First-principles data

rev-vdW-DF2 gives the SiH₃SiHSiH₃/NiSi(111) adsorption system (Ni/Si-terminated, 2.6 PF₃/nm² preadsorbed) (1.16 nm² surface supercell) a shortest adsorbate-surface Si-Si bond length of 2.33 Å, a minimum adsorbate–surface Si–Ni distance of 2.60 Å, a minimum adsorbate–surface H–Ni distance of 1.69 Å, a max. Si-H bond length (adsorbate) of 1.60 Å and a r_max(Si–Si), adsorbate-internal bonds of 2.36 Å.